Calculated properties

Formula & Symmetry & Functional & Remark & ΔH$_{f}$ [eV/atom] & lab value \\
\hline
barium tungstate & I4$_{1}$/amd & DFT-LDA & - & -2.92 & BaWO4 (I41/a): formation enthalpy -402 kcal/mol (298 K) \\
zirconium germanate & C222$_{1}$ & MACE-MPA-0 (machine-learned potential) & - & -2.51 & - \\
GaAlAsBi & Pmc21 & DFT (PBEsol) & - & -0.09 & - \\
InLuScZn & I4/mmm & r2SCAN meta-GGA & - & -0.47 & - \\
F$_{6}$Rb$_{2}$Zn & Fm$\bar{3}$m & PET-MAD-S 1.6 (machine-learned potential) & - & -2.21 & - \\
ordered Pb$_{2}$ZnS$_{1.5}$Se$_{1.5}$ & P3m1 & DFT-LDA & - & -0.43 & - \\
C$_{6}$Si$_{5}$Ti & R3 & LAK & doubtful: it includes the strain energy of another functional's geometry & -0.23 & - \\
Ba4MgSe5 & R-3m & DFT (PBEsol) & - & -1.85 & - \\
Ta5Mo & P4/mmm & HSE06 hybrid DFT & - & -0.07 & - \\
ordered In$_{0.25}$Al$_{0.75}$P$_{0.75}$Sb$_{0.25}$ & P3m1 & HSE06 hybrid DFT & - & -0.46 & - \\
aluminium phosphate & P2$_{1}$ & MACE-MPA-0 (machine-learned potential) & - & -2.84 & AlPO4 (phase not stated): formation enthalpy -1733.8 kJ/mol (single crystal, 298 K) \\
CuGa$_{2}$Mg$_{6}$ & P$\bar{6}$2m & PET-OMat-S (machine-learned potential) & - & -0.13 & - \\
ordered Cd$_{0.5}$Hg$_{0.25}$Zn$_{0.25}$S & R3m & DFT-LDA & - & -0.64 & - \\
HfO$_{4}$Sn & P$\bar{4}$2$_{1}$m & BLYP & - & -2.64 & - \\
Cr$_{3}$MoW$_{2}$ & Amm2 & r2SCAN+rVV10 & - & 0.20 & - \\
HfMoSi2C4 & P3m1 & WC & doubtful: it includes the strain energy of another functional's geometry & 0.07 & - \\
CaAc2O4 & I4/mmm & HSE06 hybrid DFT & - & -3.04 & - \\
CdPb2Se3 & P-3m1 & r2SCAN meta-GGA & - & -0.66 & - \\
AlGaSe5 & I-4 & HSE06 hybrid DFT & - & -0.54 & - \\
Mg2PdAg & P4/mmm & SCAN+rVV10 & - & -0.53 & - \\
MgAg2GeS4 & I-42m & vdW-DF2 & - & -0.72 & - \\
ordered Sc$_{0.6}$In$_{0.2}$Al$_{0.2}$N & I4mm & PET-MAD-S 1.6 (machine-learned potential) & - & -1.53 & - \\
InO$_{4}$Rb$_{2}$Tl & P2/m & r2SCAN+D3(BJ)-ATM & - & -1.47 & - \\
HfN$_{2}$Nb & P$\bar{3}$m1 & HSE06 hybrid DFT & doubtful: it includes the strain energy of another functional's geometry & -1.47 & - \\
Pd$_{4}$Ru$_{2}$Sc$_{3}$Zr$_{3}$ & I4/mmm & TM & - & -0.68 & - \\
Cu$_{5}$V & Cmmm & r2SCAN meta-GGA & not the ground state & 0.11 & - \\
Al$_{2}$N$_{3}$Y & Imm2 & HSE06 hybrid DFT & - & -1.38 & - \\
Ni4BiP3Te4 & P3m1 & optB88-vdW & doubtful: it includes the strain energy of another functional's geometry & -0.10 & - \\
MnNiPdSe$_{6}$ & P312 & DFT-LDA & not the ground state; doubtful: it includes the strain energy of another functional's geometry & -0.30 & - \\
BrCl$_{5}$GeRbTl & Imm2 & LAK & doubtful: it includes the strain energy of another functional's geometry & -1.41 & - \\
CuLiPt$_{2}$ & Pmmm & r2SCAN meta-GGA & - & -0.33 & - \\
BGe$_{2}$P & I$\bar{4}$2d & HSE06 hybrid DFT & - & -0.02 & - \\